DFT results

YZr2N3 in I4/mmm, (001) surface, 7.0 Å film
functional: DFT-LDA
remark: doubtful
work function: 2.99 eV

Rh₅Ni₄(101) surface in I4/mmm, 13.2 Å thin film
functional: HISS
work function: 4.48 eV

platinum dialuminide, (311) film, t ≈ 7 Å, outermost Al atoms replaced with Ni
functional: HISS
work function: 4.08 eV

CaNi₂P₄(100) surface in Fddd, 6.4 Å thin film
functional: HISS
work function: 4.47 eV